DFT results

Q: What does r2SCAN give for a regular Hf–O bond near the interface of orthorhombic-phase HfO2(100) on amorphous SiO2 (0.6 Å into the orthorhombic HfO2 from interface 1, total charge 0, reaction: Hf-O + H2O → Hf-OH + H-O) (remark: one path at one site in one model; not checked against measurements)?
A: The IS energy referenced to the separated reactants, neutral site and gas-phase H2O is -0.77 eV and the formation energy of the final state from the neutral site and gas-phase H2O is -0.50 eV.

Q: What does HSE06 give for a regular Si-O bond in the near-interface region of SiO2 on the (001) surface of Si0.75Ge0.25 strained to Si (0.8 Å into the amorphous SiO2 from interface 1, total charge 0, reaction: Si-O + H2O → Si-OH + H-O) (remark: one path at one site in one model; the bonds that change differ from those named; not checked against measurements)?
A: The IS energy referenced to the separated reactants, neutral site and gas-phase H2O is 0.02 eV, the ETS relative to neutral site + H2O(g) is 2.06 eV and the formation energy of the final state from the neutral site and gas-phase H2O is 1.56 eV.

Task: estimate the HSE06 result for a vacant O site near the interface of SiO2 on 4H-SiC (0001) and (000-1) (1.2 Å into the amorphous SiO2 from interface 2, the C face, (000-1), of 4H-SiC against SiO2, total charge 0, reaction: Si-Si + H2O → Si-OH + H-Si) (remark: one path at one site in one model; not checked against measurements).
Answer: IS energy referenced to the separated reactants, neutral site and gas-phase H2O -0.34 eV and formation energy of the final state from the neutral site and gas-phase H2O -2.54 eV

Q: What does r2SCAN+rVV10 give for an O vacancy near the interface of SiO2 on the polar faces of Al0.25Ga0.75N (3.0 Å into the amorphous SiO2 from interface 1, the metal face, (0001), of Al0.25Ga0.75N against SiO2, total charge 0, reaction: Si-Si + H2O → Si-OH + H-Si) (remark: one path at one site in one model; may include a change elsewhere in the stack; not checked against measurements)?
A: The IS energy referenced to the separated reactants, neutral site and gas-phase H2O is -1.68 eV, the ETS relative to neutral site + H2O(g) is 1.71 eV and the formation energy of the final state from the neutral site and gas-phase H2O is -1.06 eV.